monoclinic K₂H₂Se (#15) by r2SCAN+SOC (remark: doubtful) → mean electron effective mass 0.63 m_e
tetragonal InAuSc₂ (#123) by BLYP → volume 22.0 Å³/atom